In3Ga4SbAs6 (Cm), +2% biaxial strain in the (001) plane, other dimensions held by GFN1-xTB (tight binding) → strain energy 7.410 meV atom⁻¹, half-trace of the in-plane stress tensor (compression negative) 2.301 GPa
Co3Pt2PdNi2 (Pmmm), +2.4% uniaxial strain along [001] by MACE-MPA-0 (machine-learned potential) → strain energy 4.240 meV atom⁻¹, σ_uniaxial (tensile > 0) 4.430 GPa
CuIn5 (P4/mmm, tetragonal), (100) biaxial strain, ε = -4.5% by PBEsol (remark: doubtful) → strain energy 18.39 meV atom⁻¹
CaSb2RuO6 (R3), -4.5% uniaxial strain along [0001], other dimensions held by SevenNet-0 (machine-learned potential) → strain energy 3.709 meV atom⁻¹, σ_uniaxial (tensile > 0) -1.826 GPa
MnZnGa4O8 (F-43m), +2% biaxial strain in the (111) plane by MACE-MPA-0 (machine-learned potential) → strain energy 8.168 meV atom⁻¹, half-trace of the in-plane stress tensor (compression negative) 5.776 GPa
Cd2ZnS2Te (P3m1, trigonal), uniaxial [1-100] strain of -0.75% by PBEsol → strain energy 0.200 meV atom⁻¹, σ_uniaxial (tensile > 0) -0.311 GPa
Mg6CuGa (Amm2, orthorhombic), shear strain of +2.25% between the [100] and [010] directions by MACE-MPA-0 (machine-learned potential) → strain energy 0.758 meV atom⁻¹, shear stress 0.534 GPa
Hg3Zn3Se4Te2 (Cm, monoclinic), (100) biaxial strain, ε = +0.8% by PBEsol → strain energy 0.694 meV atom⁻¹, half-trace of the in-plane stress tensor (compression negative) 0.528 GPa
L21 MnCo2Si, (001) biaxial strain, ε = +1.6% by PET-OMat-S (machine-learned potential) → strain energy 4.298 meV atom⁻¹, half-trace of the in-plane stress tensor (compression negative) 3.970 GPa
LaPdSi2 (Cmcm, orthorhombic), (001) biaxial strain, ε = +0.75% by CHGNet 0.3.0 (machine-learned potential) → strain energy 0.652 meV atom⁻¹, half-trace of the in-plane stress tensor (compression negative) 0.701 GPa
Ti2Sn (P63/mmc, hexagonal), uniaxial [11-20] strain of -3% by PET-MAD-S 1.6 (machine-learned potential) → strain energy 8.372 meV atom⁻¹, σ_uniaxial (tensile > 0) -4.681 GPa
niobium (Nb), shear strain of +3.6% between the [110] and [001] directions by PBEsol (remark: doubtful: the k-mesh, or the interpolation on it, may be too coarse) → strain energy 1.379 meV atom⁻¹, shear stress 0.670 GPa
Cu2B2S3Se (Pc), +3% uniaxial strain along [100], other dimensions held by PET-MAD-S 1.6 (machine-learned potential) → strain energy 7.718 meV atom⁻¹, σ_uniaxial (tensile > 0) 5.541 GPa
Ca2CoNi3 (C2/m, monoclinic), uniaxial [010] strain of +2.4% by SevenNet-0 (machine-learned potential) → strain energy 2.360 meV atom⁻¹, σ_uniaxial (tensile > 0) 1.991 GPa
BaCuO2 (Cmmm), +1.6% uniaxial strain along [010] by r2SCAN → strain energy 2.740 meV atom⁻¹, σ_uniaxial (tensile > 0) 3.570 GPa
calcium stannate (CaSnO3) (R-3, rhombohedral), shear strain of +1.5% between the [0001] and [1-100] directions by PET-OMat-S (machine-learned potential) → strain energy 0.480 meV atom⁻¹, shear stress 0.749 GPa
Mg4ZnGa (P4/mmm), +3% uniaxial strain along [100] by PBEsol (remark: doubtful) → strain energy 2.104 meV atom⁻¹
ZnS (P3m1), +2% biaxial strain in the (10-10) plane by PET-OMAD-S (machine-learned potential) → strain energy 6.263 meV atom⁻¹, half-trace of the in-plane stress tensor (compression negative) 2.595 GPa
cubic potassium hexafluoroaluminate, (001) biaxial strain, ε = -2% by r2SCAN → strain energy 6.165 meV atom⁻¹, half-trace of the in-plane stress tensor (compression negative) -2.797 GPa
Be5Fe (F-43m, cubic), under uniaxial strain of +3% in the [001] direction, other dimensions fixed by PBEsol → strain energy 6.221 meV atom⁻¹, σ_uniaxial (tensile > 0) 8.102 GPa
MgHf2Ni4Al (P-3m1, trigonal), (10-10) biaxial strain, ε = -0.5% by MACE-MPA-0 (machine-learned potential) → strain energy 0.626 meV atom⁻¹, half-trace of the in-plane stress tensor (compression negative) -1.356 GPa
monoclinic Ba2BiTaO6, uniaxial [100] strain of +2% by PBEsol → strain energy 2.937 meV atom⁻¹, σ_uniaxial (tensile > 0) 3.162 GPa
Ta2Mo9 (C2/m, monoclinic), shear strain of +2.25% between the [001] and [010] directions by EAM (force field) → strain energy 2.744 meV atom⁻¹, shear stress 2.448 GPa
Fe7Pt (Cmmm, orthorhombic), (010) biaxial strain, ε = -2% by MEAM (force field) (remark: doubtful: it relaxed to a cell whose proportions differ from the given one's by over 8%) → strain energy 10.15 meV atom⁻¹, half-trace of the in-plane stress tensor (compression negative) -6.939 GPa